formula & space group & case & method & energy of substitution [eV] \\
\hline
Hf2AlGe4 & P-4m2, tetragonal & Nb dopant on a Hf site (Nb_Hf), 1 in 8 & HSE06 & 0.42 \\
α-niobium hemicarbide & Pnma, orthorhombic & W dopant on a Nb site (W_Nb) (site 2 of 2), 1 in 16 & r²SCAN+SOC & 0.64 \\